First-principles data

hexagonal As2 Hg3 Mg3 P1 [P6̄] / GGA-PBE / volume per atom: 21.7 A^3/atom